DFT results

NiPbBr6 (space group R-3)
functional: r2SCAN
isotropic shear modulus μ (Hill approximation): 10.66 GPa
VRH Young's modulus: 28.22 GPa
elastic stiffness constant C11: 39.32 GPa
elastic stiffness constant C12: 15.78 GPa
elastic stiffness constant C13: 21.51 GPa
elastic stiffness constant C33: 47.23 GPa

intermetallic Co₄Ag₃ (space group I4/mmm)
functional: EAM (force field)
isotropic shear modulus μ (Hill approximation): 47.80 GPa
VRH Young's modulus: 129.0 GPa
elastic stiffness constant C11: 221.7 GPa
elastic stiffness constant C12: 86.91 GPa
elastic stiffness constant C13: 128.1 GPa
elastic stiffness constant C33: 158.1 GPa